DFT results

Ge<sub>2</sub>Sc<sub>2</sub>Te<sub>5</sub> (P-3m1) was studied in rev-vdW-DF2, where its E<sub>f</sub> equals -0.69 eV atom⁻¹. ordered Cd<sub>0.25</sub>Zn<sub>0.75</sub>Se<sub>0.75</sub>Te<sub>0.25</sub> (Pmm2) was studied in PBE0@PBE, where its calculated E<sub>gap</sub> equals 2.32 eV. MnFeNi6 (P4/mmm) (+3.6% uniaxial strain along [001]) was studied in DFT-PBE, where its lattice constant a equals 4.968 angstrom, its c equals 3.690 angstrom, its ρ equals 8.442 g/cm^3, its avg. NN distance r<sub>NN</sub> equals 2.473 angstrom, its shortest bond length from Fe to its first coordination sphere equals 2.484 angstrom and its distance from Fe to its farthest first-shell neighbor equals 2.537 angstrom. Within DFT-PBE, Sb<sub>3</sub>AsS<sub>3</sub> (R3m) (remark: doubtful: it includes the strain energy of another functional's geometry) is found to have an E<sub>f</sub> of -0.07 eV atom⁻¹.